DFT results

PBEsol run on RuAu3 in Cmmm, #65, on the lattice of RuRh3 (remark: without LO-TO splitting) finished: top optical phonon = 294 cm⁻¹